Simulation summary

Q: What does PBEsol on HSE06 geometries give for the (Si$_\text{Zr}$ + V$_\text{O}$) complex in monoclinic ZrO$_2$ (space group P2$_1$/c, no. 14) (charge -1, spin 1/2, on the O site with 3 Zr at a mean 2.09 Å, about C1 symmetry, nucleus: O with 1 Si at 1.69 Å and 2 Zr at 2.10 to 2.22 Å, 1.69 Å from the atom with the most spin)?
A: The isotropic ¹⁷O hyperfine coupling a is -23.5 MHz, the axial ¹⁷O hyperfine coupling b (A∥ = a + 2b) is -5.39 MHz, the quadrupole coupling eQVzz/h of ¹⁷O is -2.75 MHz and the net spin on the atom (in its Voronoi cell) is 0.038 electrons.